crystal; space group; case; theory; remark; result
low-cristobalite SiO2(101) (single-silanol coverage: 4.9 nm⁻²); -; "band of the C-C stretch of CH3 bonded to C (the lower in wavenumber of 2 such; one mode per cell) at the reacting site after the step O-HfCl3* + iPrOH → O-HfCl2(OiPr)* + HCl (earlier: HfCl4 binds at O-H and loses Cl as HCl), 1.6 nm² cell"; PBEsol; "another conformer than in r2SCAN+rVV10; the product may have lower forms"; ⟨d⟩ of the stretching bonds 1.517 Å
Ta2AlC; P63/mmc; point defect Ni(i); r2SCAN; -; "magnetic moment on the Ni atom 0 μ_B; trace of the relaxation volume tensor 6.9 Å^3; shortest Ni-Al interatomic distance 2.18 Å; shortest Ni-Ta interatomic distance 2.80 Å"
In-Zn-O in the amorphous phase (In:Zn at. ratio 2:1); -; "O atom (neighbours Zn at 1.98 Å (which has 4 O), Zn at 2.00 Å (4 O), Zn at 2.16 Å (4 O), In at 2.20 Å (5 O); 1.61 Å from the defect) at an O vacancy (charge +2; the missing O was bonded to 1 In and 3 Zn; nearest metals Zn at 1.8 Å, Zn at 2.0 Å, In at 2.7 Å, Zn at 2.7 Å and In at 3.3 Å)"; r²SCAN with a full core hole; "such values missed their lab check; a learned potential made the glass"; "O K-edge absorption onset shift relative to the same atom without the defect 0.43 eV; ΔE_centroid (O K-edge XAS, relative to the same atom without the defect) -0.29 eV"
OsAl; Pm-3m; point defect Re(Os), rich limits set by the pure elements or spontaneous vacancies, ignoring other compounds; PBEsol on r²SCAN geometries; not checked against measurements; "dissolution energy of Re from bulk Re (Os-rich) 0.70 eV; dissolution energy of Re from bulk Re (Al-rich) 0.00 eV"